Cu [Fm-3m, no. 225], periodically ordered alloy containing 1 Cd_Cu per 16 Cu lattice sites, neutral Cu15Cd cell of symmetry Im-3m, in tension along [110], other stresses relaxed by r2SCAN meta-GGA → d(Cu–Cu) (most elongated Cu–Cu bond, tensile strain ε = 0%) 2.506 Å, d(Cu–Cu) (most elongated Cu–Cu bond, tensile strain ε = 1%) 2.536 Å, d(Cu–Cu) (most elongated Cu–Cu bond, tensile strain ε = 2.5%) 2.583 Å, d(Cu–Cu) (most elongated Cu–Cu bond, tensile strain ε = 5%) 2.664 Å, d(Cu–Cu) (most elongated Cu–Cu bond, tensile strain ε = 6.2%) 2.706 Å, d(Cu–Cu) (most elongated Cu–Cu bond, tensile strain ε = 7.5%) 2.751 Å